Simulation summary

Q: What does HSE06@PBE give for a (001) slab of monoclinic Ge1 Si1 (space group C2/c, monoclinic) (11.1 Å film, hydrogen-capped)?
A: The electron affinity is 3.41 eV.

Q: What does PBEsol+D3 give for a (010) slab of orthorhombic lithium indium fluoride (LiInF4) (space group Pbcn, orthorhombic) (5.9 Å film)?
A: The electron affinity is 4.59 eV.

Q: What does HSE give for a (11-20) slab of rhombohedral S1 Se1 Sn2 (space group R-3m, rhombohedral) (4.1 Å film)?
A: The electron affinity is 3.42 eV.

Q: What does optB86b-vdW give for an isolated sheet of monoclinic Pt1 S1 Se1 (space group C2/m, monoclinic) (1 layer)?
A: The electron affinity is 4.60 eV.

Task: estimate the GGA-PBE result for the (11-20) surface of LiGaSe2 (space group R3m) (12.2 Å film).
Answer: electron affinity 4.63 eV

Task: estimate the LDA result for a (0001) slab of β-Si3N4 (space group P63/m, hexagonal) (4.4 Å film).
Answer: electron affinity 4.81 eV
When Si3N4 (amorphous) is measured, the electron affinity is 2 eV.

Q: What does r²SCAN give for the (11-20) surface of MgHgSeTe (space group R3m) (8.9 Å film)?
A: The electron affinity is 3.90 eV.

Task: estimate the PBE+D3(BJ) result for an isolated sheet of rhombohedral Be2 I1 P1 (space group R3m, rhombohedral) (3 layers) (remark: doubtful).
Answer: electron affinity 5.22 eV

Task: estimate the HSE06@PBE result for a (001) slab of SOD-MgO (9.4 Å film).
Answer: electron affinity 3.51 eV
As measured, MgO (Fm-3m) has an electron affinity of 0.85 eV.

Task: estimate the r2SCAN+D3(BJ) result for an isolated sheet of rhombohedral In2 S1 Se1 (space group R3m, rhombohedral) (4 layers) (remark: doubtful).
Answer: electron affinity 5.04 eV

Task: estimate the r2SCAN+rVV10 result for an isolated sheet of monoclinic Bi4 Ge1 S8 Sn1 (space group C2/m, monoclinic) (2 layers).
Answer: electron affinity 5.29 eV

Task: estimate the LDA result for a (11-20) slab of rhombohedral Cd2 S4 Se1 Zn3 (space group R3m, rhombohedral) (4.0 Å film).
Answer: electron affinity 3.78 eV

Task: estimate the PBE0@PBE result for a (010) slab of orthorhombic lutetium selenide (Lu2Se3) (space group Immm, orthorhombic) (8.3 Å film).
Answer: electron affinity 3.20 eV

Q: What does GGA-PBEsol give for a (100) slab of monoclinic indium oxide (In2O3) (space group C2/m, monoclinic) (11.6 Å film)?
A: The electron affinity is 5.70 eV.
As measured, In2O3 (Ia-3) has an electron affinity of 4.45 eV.

Task: estimate the GGA-PBE result for a (11-20) slab of hexagonal C2 Pb1 Si1 (space group P63mc, hexagonal) (5.1 Å film).
Answer: electron affinity 4.18 eV

Task: estimate the LDA result for an isolated sheet of orthorhombic PdS2 (4 layers).
Answer: electron affinity 4.93 eV